crystal	space group	functional	result
Zn₂SiSe₄	I4̄2m	r2SCAN	electron effective mass in the ab plane 0.19 mₑ; effective mass of electrons along the crystallographic c axis 0.41 mₑ
C16H18ClNO3	P-1	r2SCAN+rVV10	electron effective mass along [100] 2.5 mₑ
La₄Co₃O₉	Pnma	r2SCAN+U	effective mass of electrons along the crystallographic c axis 1.2 mₑ; electron effective mass along [100] 1.4 mₑ; electron effective mass along the b axis 11 mₑ
BaAgNiF6	C2	r2SCAN+U	electron effective mass at 16° from the normal to the ab plane 38 mₑ; electron effective mass along the b axis 50 mₑ